| compound | symmetry | case | functional | remark | result |
|---|---|---|---|---|---|
| amorphous In2O3 | - | In atom (bonded to 5 O at 2.08 to 2.27 Å) (the lower in coupling of 2 such), defect-free quenched configuration #2 | HSE06 on r2SCAN geometries | such values missed their lab check, which had only other elements; a learned potential made the glass | ¹¹⁵In quadrupolar coupling constant C_Q -179 MHz |
| bare Pt(111) surface | - | reaction [C2H4O]H* + MoCl5 → [C2H4O]MoCl4* + HCl at a full inhibitor layer of ethanol (bound by EtOH → C2H5O* + ½ H2; 4.2 per nm²), at a gas pressure of 10 Pa, in a 1.67 nm² simulation cell | transition-state theory on r2SCAN+rVV10 | not checked against measurements; the reference layer relaxed to a lower form; with estimated vibrations | log10 of the net turnover frequency in s⁻¹ at 250 °C, neglecting competing reactions 1.5; log10 of the net turnover frequency in s⁻¹ at 400 °C, neglecting competing reactions 1.1; log10 of the net turnover frequency in s⁻¹ at 550 °C, neglecting competing reactions 0.7 |
| the gas-phase reaction WOF4(NHMe2) → WOF4 + HNMe2 | - | - | PBE0-D3(BJ) | this method missed its lab check | bond dissociation enthalpy (BDE) at 298 K 111.7 kJ mol⁻¹; entropy change of the reaction at 298 K and 1 bar 167 J/(mol K) |
| an 8-layer stack of WS2 in AbA BcB CaC AbA BcB CaC AbA BcB stacking | - | sites lettered from the bottom, anions in capitals | optB86b-vdW | not checked against measurements | atom-averaged electrostatic potential of layer 2 minus that of layer 1 (counting from the bottom) -49.5 mV; atom-averaged electrostatic potential of layer 3 minus that of layer 2 (counting from the bottom) -57.6 mV; atom-averaged electrostatic potential of layer 4 minus that of layer 3 (counting from the bottom) -57.8 mV; atom-averaged electrostatic potential of layer 5 minus that of layer 4 (counting from the bottom) -57.9 mV; atom-averaged electrostatic potential of layer 6 minus that of layer 5 (counting from the bottom) -57.8 mV; atom-averaged electrostatic potential of layer 7 minus that of layer 6 (counting from the bottom) -57.9 mV |
| InGaZnO4 | No. 10 | (Sn_In + V_Ga) complex, Ga and Zn ordered in rows, charge -1, spin 1/2, on the In site with 6 O at a mean 2.19 Å, about C1 symmetry, nucleus: Sn with 6 O at 2.01 to 2.14 Å, part of the defect, 4.86 Å from the atom with the most spin | DD-PBE0 on HSE06 geometries | - | atomic spin population (Voronoi partitioning) 0.000 electrons |
| aqueous-phase deprotonation reaction [Pt(NH3)(H2O)3]²⁺ → [Pt(NH3)(OH)(H2O)2]⁺ + H⁺ | - | - | PBE0-D3(BJ)/SMD//B3LYP-D4 with 12 explicit outer waters | the same calculation in ωB97M-V/SMD missed its lab check; the method's mean absolute error on like measurements is 2.2 log units | acidity constant pK_a at 25 °C 2.3 |
| quartz (SiO2) | No. 154 | (N_O + Sn_Si) complex, charge 0, spin 1/2, about C1 symmetry, nucleus: O with 2 Si at 1.62 Å, 2.79 Å from the atom with the most spin | HSE | - | oxygen-17 hyperfine interaction tensor eigenvalue closest to zero -2.04 MHz; ¹⁷O HFC principal value Aii (second largest in magnitude) 2.21 MHz; ¹⁷O principal hyperfine coupling constant (largest in magnitude) 2.70 MHz; core-polarization contribution to the ¹⁷O isotropic hyperfine coupling constant 1.04 MHz |
| BaPdGe3 | No. 107 | r²SCAN geometry | HSE | - | (ρ₀λ)_a, constant mean free path 14.2 ×10⁻¹⁶ Ω m²; product of bulk resistivity and electron mean free path for current along c, with constant mean free path 22.7 ×10⁻¹⁶ Ω m²; ρ·λ (constant-MFP model, with ρ taken as 3/Tr σ) 16.2 ×10⁻¹⁶ Ω m² |
| gas-phase reaction SiMeCl3 + H2O → SiCl3(OH) + CH4 | - | - | transition-state theory on ωB97M-V//PBE0-D3(BJ) | not checked against measurements; the barrier from the reactants' complex may be much higher | log10 of the reaction frequency per molecule (s⁻¹) in 100 Pa of co-reactant at 200 °C -18.3; log10 of the reaction frequency per molecule (s⁻¹) in 100 Pa of co-reactant at 300 °C -14.7; log10 of the reaction frequency per molecule (s⁻¹) in 100 Pa of co-reactant at 400 °C -12.1 |
| aqueous conversion of [Hf(SO4)2(H2O)4] (dodecahedral, singlet, ligand bound by 4 sulfuryl O) to [Hf(SO4)2(H2O)6] (square antiprismatic, singlet, ligand bound by 2 sulfuryl O) | - | balanced by liquid water; ligand, in any protonation state: sulfate | LC-ωPBE-D3(BJ)/SMD//B3LYP-D4 with no outer waters | not checked against measurements | change in standard Gibbs free energy at 25 °C 26.5 kJ mol⁻¹ |
| gas-phase dissociation SeH(OtBu)⁺ → Se(OtBu) + H⁺ | - | - | ωB97M-V//ωB97X-D3(BJ) | not checked against measurements; the ion is at best metastable | energy of dissociation at 0 K 8.10 eV |
| amorphous Si3N4 with 4.3×10¹⁴ cm⁻² NH2 and 4.3×10¹⁴ cm⁻² NH | - | reaction Ru(PhEt)(Et-chd) → Ru(PhEt)* + Et-chd (Ru(PhEt)(Et-chd) = (1-ethyl-1,4-cyclohexadiene)(ethylbenzene)ruthenium), at a gas pressure of 10 Pa, in a 1.16 nm² simulation cell | transition-state theory on optB88-vdW//r2SCAN+rVV10 | r2SCAN+rVV10 missed its lab check on sticking probabilities; a lower path may exist; an approximate top, which may be no true saddle; its edge-sharing tetrahedra may be unusually reactive; one patch of a glass that a learned potential made; the slab has a lower form | log10 kr (reverse reaction, kr in s⁻¹) at 250 °C 11.5; log10 of the reaction probability per surface collision at 250 °C -14.5 |
| free-standing HfO2 slab (parent phase: tetragonal P42/nmc, orientation: (101), cation layers: 5) | - | indexing cell 3.6 Å × 3.6 Å × 5.2 Å, HCl uptake of 1 per 45 Å² per side | PBEsol on r2SCAN+rVV10 geometries | not checked against measurements; sensitive to the arrangement of H | absolute vacuum-level difference between the two surfaces 0.00 eV |
| Ia-3 In2O3 with 9.5×10²⁰ F atoms/cm³ occupying 2.08% of the O positions | - | periodic dopants in charge state q = 0, undoped lattice parameters from r2SCAN, w/o SOC | LAK on r2SCAN geometries | not checked against measurements | change in VBM energy due to doping, with the host atom cores as reference -0.027 eV; remaining spectral weight at the top of the valence band 97 %; F character of the VBM 0.0 %; CBM shift upon doping, with host-core alignment -0.072 eV; fraction of spectral weight preserved at the conduction band edge 99 %; fluorine character of the conduction band edge 0.4 % |
| gaseous InH2(NH2) | - | name: amidodihydridoindium | ωB97M-V//ωB97X-D3(BJ) | - | In 5p AO contribution to the excess-electron MO (optimized anion) 58 %; In 5s AO contribution to the excess-electron MO (optimized anion) 17 %; N 2p AO contribution to the excess-electron MO (optimized anion) 10 %; H 1s AO contribution to the excess-electron MO (optimized anion) 9 %; excess-electron MO fraction outside the free atoms' occupied AO shells (optimized anion) 6 %; root-mean-square (RMS) radius of the orbital occupied by the extra electron in the geometry-optimized anion 2.3 Å |
| reaction Ti(CH3)Cl3(g) + Si2H6(g) → Ti(SiH3)(CH3)Cl2(g) + SiH3Cl(g) | - | - | ωB97X-D3(BJ) | - | Ti–Si internuclear separation for the new bond in the first-listed product 2.53 Å; Mayer's bond order for the new titanium-silicon bond in the first-listed product 0.95; q_Ti (Hirshfeld, product 1) 0.40 e; new Si–Cl bond length in the second product 2.05 Å; Mayer bond order between the newly bonded Si and Cl atoms in the second product 1.13; Hirshfeld charge of the silicon atom in the second product 0.34 e |
| bare W(110) | - | ordered monolayer of the sulfonic acid C4H10O3S (R-SO3H → RSO3* + ½ H2, R = butyl), 4.72 molecules per nm², 1 per cell | optB88-vdW on rev-vdW-DF2 geometries | not checked against measurements | SAM formation energy per molecule vs the unfunctionalized surface and gas-phase precursor (negative if exothermic) -2.96 eV |
| self-trapped holes (peroxide, charge state +2) in amorphous In-Ga-O (In:Ga = 2:1) | - | residing within a few Å of oxygen at the upper edge of the valence band, initially bound to indium at 2.06, 2.10 and 2.28 Å, EF at the bottom of the conduction band, relative to the film without defects | DD-PBE0 | a learned potential made the glass; not checked against measurements, and a related check on crystals missed; one site in one model | E^f (q = +2) 3.33 eV |
| 4H-SiC | P63mc | C on Si's site next to F on C's site, in its lowest form at each charge | r²SCAN | not checked against measurements | V_rel (q = 0) -2.2 Å^3; slope of the defect formation energy versus biaxial strain in the (001) plane (tensile positive) for charge state 0 150 meV/%; lowest slope of formation energy vs. tensile strain among defect orientations, uniaxial stress along [100], charge 0 -33 meV/%; strain derivative of the defect formation energy for uniaxial stress along [100] (tensile strain positive), charge state 0, maximum over defect orientations 246 meV/% |
| La4C5Cl2 | No. 12 | r2SCAN-optimized geometry with lattice parameters b < c < a | PBEsol + Boltzmann transport with a constant mean free path | the same calculation in r2SCAN missed its lab check | ordinary RH at 295 K (low-field limit, directional average, negative if electron-like) -4.52 ×10⁻¹⁰ m³/C |
| CH3CHNCH3/Ru(10-11) | - | - | rev-vdW-DF2 | this method missed its lab check on binding energies | ΔG_ads (harmonic approximation, 200 °C, 10 Pa) -0.91 eV; ΔG_ads (harmonic approximation, 300 °C, 10 Pa) -0.62 eV; ΔG_ads (harmonic approximation, 400 °C, 10 Pa) -0.33 eV |
| gaseous MoF3 | - | - | ωB97M(2)//PBE0-D3(BJ) | - | ΔE(BS doublet − quartet) 64.7 kJ mol⁻¹ |
| non-crystalline silicon oxycarbide containing 9 atom % C but no H (simulation cell Si42C10O64) | - | one Ar atom, at the bottleneck of one simulation cell, within a ring of 12 Si, 1 C and 11 O, centered 2.79 Å from the nearest atom of the unperturbed glass, shortest contact Ar···O 2.88 Å | rev-vdW-DF2 on r2SCAN+rVV10 geometries | not checked against measurements; the glass is a bond-switching model; the top is approximate, as no saddle converged | bottleneck energy of the easiest permeation path through the glass, relative to the permeant in vacuum 0.05 eV; diffusion barrier (highest point on the lowest-barrier path through the glass, relative to the lowest-energy site) 0.30 eV |
| gas-phase dissociation Ru(allyl)I⁻ → Ru(allyl) + I⁻ | - | - | ωB97M-V//ωB97X-D3(BJ) | not checked against measurements | energy of dissociation at 0 K 1.88 eV |
| monoclinic (P21/c) ZrO2 with Mg on 3.12% of the cation sites and compensating vacancies on 1.56% of the O sites | - | clamped to the polar phase's (001) plane at -2% biaxial strain, in its own lowest orientation, one quasi-random Zr31MgO63 cell | r2SCAN+rVV10 | - | calculated density 5.886 g cm⁻³; effective infrared-active mode frequency 368 cm⁻¹ |
| Al | No. 225 | glide on (111) with slip vector 1/2[1-10] | PBEsol on r2SCAN geometries | not checked against measurements | γ_usf with in-plane atomic positions held fixed and relaxation along the plane normal 358 mJ/m² |
| gaseous SiF3(NH2) | - | name: aminotrifluorosilane | ωB97M-V//ωB97X-D3(BJ) | the ion is at best metastable | Si 3p AO contribution to the excess-electron MO (optimized anion) 31 %; Si 3s AO contribution to the excess-electron MO (optimized anion) 30 %; F 2p AO contribution to the excess-electron MO (optimized anion) 17 %; N 2p AO contribution to the excess-electron MO (optimized anion) 6 %; excess-electron MO fraction outside the free atoms' occupied AO shells (optimized anion) 13 %; root-mean-square (RMS) radius of the orbital occupied by the extra electron in the geometry-optimized anion 1.9 Å |
| CCC adsorbate on RuAl(100), Al-terminated | - | - | rev-vdW-DF2 | this method missed its lab check | ΔEf [CH4(g)/H2(g) reference] 6.39 eV |
| Nb-doped ZnO (P63mc, 6.25% of Zn sites substituted, 2.6×10²¹ cm⁻³) | - | periodic dopants in charge state q = 0, undoped lattice parameters from r2SCAN, w/o SOC | LAK on r2SCAN geometries | not checked against measurements | EF relative to the CB edge (undoped host, equal number of excess electrons, jellium countercharge) 1.746 eV |
| WSi2 | I4/mmm | dissolved In, rich limits set by the pure elements or spontaneous vacancies, ignoring other compounds | PBEsol on r2SCAN geometries | not checked against measurements; may not be converged with the cell's size; a lower, disordered structure isn't counted; this route is in doubt | W-rich equilibrium activation enthalpy of interstitial diffusion, with its most stable site as the zero of energy 8.43 eV; Si-rich equilibrium activation enthalpy of interstitial diffusion, with its most stable site as the zero of energy 7.76 eV |
| conversion of singlet octahedral [AlF4(H2O)2]⁻ to singlet trigonal bipyramidal [AlF4(H2O)]⁻ in aqueous solution | - | liquid water as the balancing species | PBE0-D3(BJ)/SMD//B3LYP-D4 with no outer waters | not checked against measurements | change in standard Gibbs free energy at 25 °C -16.7 kJ mol⁻¹ |
| a-InGaZnO (In:Ga:Zn = 1:2:1) | - | O atom (bonded to 2 In, 1 Ga and 1 Zn; to 1 In, 1 Ga and 1 Zn without the defect; 2.58 Å from the defect) at an O vacancy holding two H (charge +2; as one H on metal and a hydroxyl; the missing O was bonded to 2 In, 1 Ga and 1 Zn; nearest metals Zn at 2.0 Å, Ga at 2.1 Å, In at 2.5 Å, In at 2.9 Å and Ga at 3.2 Å) | HSE06 on r2SCAN geometries | such values missed their lab check; a learned potential made the glass | ¹⁷O QCC (C_Q) 1.73 MHz |